Computed values

According to r2SCAN, the Y-In-Al compound Y₄In₃Al in P4/mmm has an atomic volume of 26 A^3/atom.
At the r2SCAN level, the Mg-Rh-Pd compound Mg₃RhPd₂ in P3̄m1 shows an atomic volume of 15 A^3/atom.
At the r2SCAN+rVV10 level, K₂MgHf₂Se₆ (potassium magnesium hafnium selenide) in C2/m shows an atomic volume of 27 A^3/atom.
At the r2SCAN level, Li2PbThS4 in P2/m shows an atomic volume of 23 A^3/atom.